1. monoclinic ZrO2 (P21/c), La on Zr's site next to Si on Zr's site, charge 0, spin 1/2, about C1 symmetry, nucleus: Zr with 7 O at 2.03 to 2.24 Å, 2.22 Å from the atom with the most spin: PBEsol on HSE06 geometries (remark: a lower, rearranged state exists) quadrupole coupling eQVzz/h of ⁹¹Zr 29.8 MHz, net spin on the atom (in its Voronoi cell) -0.007 electrons
2. HfZrO₄ (Pc, no. 7), complex of hydrogen at an interstitial site and magnesium incorporated on the hafnium sublattice, polar orthorhombic phase, Hf and Zr in alternate (001) planes, charge 0, spin 1/2, about C1 symmetry, nucleus: Zr with 7 O at 2.02 to 2.28 Å, 2.27 Å from the atom with the most spin: DD-PBE0 on HSE06 geometries (remark: this charge is never the stable one) quadrupole coupling eQVzz/h of ⁹¹Zr -34.4 MHz, net spin on the atom (in its Voronoi cell) -0.010 electrons